Simulation summary

cubic Si (space group No. 227), interstitial Ti at the perfect screw dislocation, Burgers vector 1/2⟨110⟩, line along ⟨110⟩, core structure: glide set, reconstructed with a double period, one defect per 15.4 Å of line by DFT (r2SCAN) -> distance from Ti to its nearest atom (at the core, charge +1) 2.49 Å, Löwdin charge of Ti (at the core, charge +1) 0.69 e, Hirshfeld moment of Ti (at the core, charge +1) 0.64 μB, distance of its best site from the core's centre (charge +1) 1.7 Å, excess Voronoi volume of its best site in the clean core (charge +1) 2.9 %
cubic C (space group No. 227), C-site Ti impurity at the 30-degree Shockley partial dislocation, Burgers vector 1/6⟨112⟩, line along ⟨110⟩, glide plane (111), core structure: glide set, with its core atoms paired along the line, one defect per 10.1 Å of line by DFT (r2SCAN) -> distance from Ti to its nearest atom (at the core, charge 0) 1.86 Å, Löwdin charge of Ti (at the core, charge 0) 0.93 e, distance of its best site from the core's centre (charge 0) 1.9 Å, excess Voronoi volume of its best site in the clean core (charge 0) 8.4 %